Computed values

Q: What does r2SCAN-D4//PBE0-D3(BJ) give for the gas-phase reaction Si(NMe2)3(iPr-amd) → Si(NMe2)3 + iPr-amd (iPr-amd: N,N'-diisopropylacetamidinato) (remark: not checked against measurements)?
A: The bond dissociation enthalpy, ΔH_298 is 361.8 kJ/mol.